Simulation summary

Q: What does r²SCAN give for discandium carbide (Sc₂C) (space group #164)?
A: The ρ is 3.13 g/cc, the energy above the convex hull of competing phases is 26 meV/atom, the cohesive energy per atom is 5.78 eV per atom and the DOS at the Fermi level is 0.44 per eV per atom.

Task: estimate the r²SCAN result for HfTiTaC₂N (space group #186).
Answer: ρ 11.21 g/cc, cohesive energy per atom 7.76 eV per atom and DOS at the Fermi level 0.09 per eV per atom

Q: What does r²SCAN give for Zr6Pd16In7 (space group Fm-3m)?
A: The E_f is -0.61 eV per atom.

Q: What does PBEsol give for Ba₅LaTh₂₅P₃₂ (space group #10)?
A: The ρ is 7.61 g/cc and the DOS at the Fermi level is 0.44 per eV per atom.

Q: What does r²SCAN+rVV10 give for ZnGa₃ON₃ (space group #1)?
A: The incompressibility is 184 GPa.

Q: What does r²SCAN+rVV10 give for a (100)-oriented K₆Bi₂O surface (space group #12)?
A: The surface energy is 0.25 J m-2.

Task: estimate the r²SCAN+rVV10 result for NaHf₈Cu₄Si₈As₄Te₂Se₂Cl (space group #139).
Answer: E_f -0.84 eV per atom

Q: What does r²SCAN give for a (213̄1)-oriented Y₂WIr₃ surface (space group #166)?
A: The work function Φ is 3.55 eV.

Task: estimate the r²SCAN result for a (130)-oriented HgSnSCl₂ surface (space group #63).
Answer: surface energy 0.17 J m-2

Task: estimate the r²SCAN result for NbCoGe (space group #62).
Answer: E_f -0.42 eV per atom

Q: What does r²SCAN give for Ti₂Mo₂C₃As₂ (space group #164)?
A: The atomic volume is 12.4 Å³/atom.

Q: What does r²SCAN give for 9R-elemental silicon (space group #166)?
A: The E_f is 0.01 eV per atom.

Task: estimate the r²SCAN result for RbGa4O(OH)3F8 (space group P1).
Answer: total magnetic moment per atom 0.00 μB per atom

Q: What does r²SCAN give for Ti9N11 (space group P4/mmm)?
A: The Wulff-shape surface energy Σγ_hkl A_hkl/ΣA_hkl is 0.89 J m-2, the surface area fraction of the dominant form on the equilibrium crystal shape is 55 %, the flatness of the equilibrium crystal shape is 2.48, the elongation of the crystal's equilibrium form is 1, the Wadell sphericity of the Wulff polyhedron is 0.74 and the formation energy of a 5 nm nanoparticle is -1.620 eV per atom.

Q: What does r²SCAN give for CsMnN₂ (space group #64)?
A: The E_surf for the lowest-energy termination of the most easily formed face is 0.13 J m-2 and the work function Φ for the most stable facet and termination is 1.63 eV.

Q: What does r²SCAN give for Ca2GaTaO6 (space group P21/c)?
A: The E_f is -3.05 eV per atom.

Task: estimate the r²SCAN result for a (101)-oriented Ba₂ThO₄ surface (space group #55).
Answer: surface energy 0.78 J m-2

Task: estimate the r²SCAN result for La₂CoAlO₆ (space group #148).
Answer: E_f -3.09 eV per atom

Task: estimate the r²SCAN result for Na₂NiGa₆Al₂₀O₄₁ (space group #8).
Answer: ρ 4.15 g/cc, energy above the convex hull of competing phases 15 meV/atom and cohesive energy per atom 5.95 eV per atom

Task: estimate the band alignment in G0W0 (on r²SCAN's bands) result for a (0001)-oriented Na₂Sr₃O₄ surface (space group #166).
Answer: G₀W₀ ionization energy (IE) of the lowest-energy facet 4.04 eV and electron affinity χ at the G_0W_0 level -1.52 eV

Q: What does r²SCAN give for a dilute Cu solute in ReOs2Ir (space group Cmcm)?
A: The E_sol(Cu) is 1.08 eV, the ΔH_sol(Cu) at saturation is 1.08 eV, the Cu solute misfit volume ΔV is -1.4 Å^3 and the heat of solution at saturation minus that from the element is 0.00 eV.

Q: What does the study of adsorption in HSE06+D4 (starting from r²SCAN's structures) give for the (0001) surface of Ca2BeZn3P4 (space group P-3m1)?
A: The CO adsorption energy (HSE06+D4) is -0.79 eV.

Task: estimate the r²SCAN result for Fe₅Co₆Ga (space group #71).
Answer: E_f -0.23 eV per atom

Task: estimate the r²SCAN result for Fe₃CrN₄ (space group #115).
Answer: total magnetic moment per atom 0.24 μB per atom

Task: estimate the PBEsol result for Na₂PtCuAl₄Ge₂ (space group #139).
Answer: atomic volume 17.9 Å³/atom

Q: What does r²SCAN give for a neutral O-site vacancy in Ag₃Mg₂TaO₆ (space group #193) (O-rich)?
A: The energy of formation is 4.66 eV.

Q: What does r²SCAN+rVV10 give for a (121)-oriented needle-like strontium hafnium selenide surface?
A: The surface energy is 0.74 J m-2.

Task: estimate the r²SCAN result for a (001)-oriented Ag₂TaNbO₆ surface (space group #12).
Answer: surface energy 0.63 J m-2

Task: estimate the r²SCAN+rVV10 result for the (221) face of strontium dinitrate (Sr(NO₃)₂) (space group #205).
Answer: surface energy 0.44 J m-2

Q: What does r²SCAN give for Sn3VMo3SbO16 (space group Pm)?
A: The atomic volume is 17.2 Å³/atom.

Task: estimate the r²SCAN result for a (101̄)-oriented ordered NiGe₀.₅Si₀.₅ surface (space group #11) (no spin).
Answer: work function Φ 4.99 eV

Q: What does RPBE give for Pd₂Cd₃ (space group #10) (remark: relaxed again to a volume 10% larger than its try's)?
A: The energy of hydrogen adsorption with the revised Perdew–Burke–Ernzerhof (RPBE) functional is -0.08 eV.